Simulation summary

(Ga, Ta) co-doped monoclinic ZrO2 (P21/c) with 12.5% Ga and 12.5% Ta on the cation sites (zero pressure, one Zr24Ga4Ta4O64 SQS) was studied in DFT (r2SCAN), where its mean static dielectric constant at fixed strain equals 21.2, its smallest principal component of the clamped static dielectric tensor equals 17.7, its intermediate principal static κ at fixed strain equals 21.7 and its maximum principal value of the clamped static dielectric tensor (constant strain) equals 24.0. Within DFT-PBEsol, vacancy-compensated Sc-doped Pca2₁ Hf0.5Zr0.5O2, Sc on 12.5% of cation sites and vacancies on 3.12% of O sites (film orientation (111), 0% biaxial strain, Hf14Zr14Sc4O62 simulation cell, one quasi-random structure) (remark: not checked against measurements) is found to have a mean static dielectric constant at fixed strain of 29.0, a low-frequency dielectric constant along the growth direction at constant strain of 28.2, an average high-frequency dielectric constant ε_∞ of 5.23, a static dielectric constant along the long a axis at fixed strain of 21.5, an ε_22^S (static) of 26.8 and a clamped static relative permittivity along the polar axis c of 38.7.